Computed values

tetragonal AuBr in P4_2/ncm, 2D slab, 1 monolayer / LDA / ionization energy 5.34 eV
ZnAl2 in P-3m1, (10-10) surface, 7.3 Å film / PBEsol / surface energy 1.00 J/m²
Ga3AlIn2N6 in P31m, (10-10) surface, 14.8 Å film / RPBE / electron affinity 3.92 eV
orthorhombic B3As2Sb in Imm2, (100) facet, t_film = 3.5 Å / LDA / ionization energy 5.38 eV
rhombohedral La2SbBi in R-3m / PET-OMat-S (machine-learned potential) / volume 36.0 Å³ per atom
tetragonal InAl2N2As in I-4m2, point defect Zn_In, 1/5 substitution / LDA / lattice constant a 3.394 Å / lattice constant c 15.48 Å / mean distance from the doped site to its 4 nearest neighbours 2.055 Å / change in volume per atom -2.384 %
orthorhombic Zr4CrN5 in Immm, point defect V_Zr⁰ (site 2 of 2), 30-atom simulation cell, with respect to the elemental phases / MACE-MPA-0 (machine-learned potential) / formation energy 3.24 eV
Sn2S3Se in Cm / PBE+D3(BJ) / mean distance from S to its 3 nearest neighbours 2.591 Å